crystal	symmetry	case	theory	remark	result
BiBa₂	I4/mmm	Pb_Bi defect, 1/10 substitution	r2SCAN+SOC	doubtful: it includes the strain energy of another functional's geometry	substitution energy 0.78 eV
AlCr₄AgS₈	F4̄3m	neutral Agᵢ defect, 28-atom supercell, referenced to the pure elements	DFT-LDA	not the ground state; doubtful: it includes the strain energy of another functional's geometry	formation enthalpy 1.86 eV
Zn₂CdMgSe₄	Pmm2	neutral V_Se defect (next to 2 Cd and 2 Zn), 32-atom supercell, referenced to the pure elements	MACE-MPA-0 (machine-learned potential)	-	formation enthalpy 2.97 eV
PtIr₉W₂	P4/mmm	neutral V_W defect, 48-atom supercell, referenced to the pure elements	HSE06 hybrid DFT	doubtful: it includes the strain energy of another functional's geometry	formation enthalpy 4.00 eV
Pt₂IrRuLa₈	P2/m	neutral Ru_Pt defect, 24-atom supercell, referenced to the pure elements	r2SCAN meta-GGA	-	formation enthalpy 1.61 eV
MgTe	P4₂/mnm	-	HSE06 hybrid DFT	doubtful: the cell is unstable against strain in DFT	elastic constant C44 10.93 GPa; Poisson's ratio from the Hill-averaged bulk and shear moduli 0.414
MoCoP	Pnma	neutral P vacancy, 24-atom cell	HSE06 hybrid DFT	-	density of states within about 0.4 eV of the Fermi energy 0.403 states/eV per atom
Ag₄CoSc₅	P4/mmm	(1 1 0)-oriented surface, 4.6-Å-thick slab	r2SCAN+rVV10	-	density of states within about 0.2 eV of the Fermi energy 0.869 states/eV per atom; maximum local spin moment 1.259 μ_B
PdCo₄	R3̄m	-	r2SCAN meta-GGA	-	formation energy 0.06 eV per atom
In4Al4P3As5	Cm	neutral P-on-As antisite (site 2 of 5), 32-atom cell, from the pure elements	MS0	doubtful: it includes the strain energy of another functional's geometry	formation enthalpy -0.14 eV
CuYbAs₂	P4/nmm	Sn_As defect (8-fold site), 1/16 substitution	r2SCAN+SOC	-	density of states within about 0.4 eV of the Fermi energy 2.244 states/eV per atom
MnFeNi2	R3m	(11-20) surface, 4.9 Å film	HSE06 hybrid DFT	doubtful: the result may owe much to the strain of another method's geometry	density of states within about 0.2 eV of the Fermi energy 0.212 states/eV per atom; near-E_F spin polarization 21.16 %; maximum local spin moment 4.035 μ_B
MgLa12In3	P4/mmm	neutral La vacancy (site 1 of 5), 32-atom cell	HSE06 hybrid DFT	-	density of states within about 0.4 eV of the Fermi energy 0.954 states/eV per atom
Al₂Cu₃Ag₂	C2/m	(0 0 1)-oriented surface, 20.8-Å-thick slab	vdW-DF2	doubtful: it includes the strain energy of another functional's geometry	E_surf 0.56 J m-2
CoTi	-	film with its surfaces parallel to the (001) planes, with a thickness of about 8 Å	DFT (PBEsol)	-	unit-cell parameter a 2.935 Å; unit-cell parameter b 17.58 Å; average nearest-neighbor distance 2.400 Å; distance between the outermost atomic planes 6.165 Å
Mg4RhCu	I422	(100) surface, 6.3 Å film	DFT (PBEsol)	-	density of states within about 0.2 eV of the Fermi energy 0.427 states/eV per atom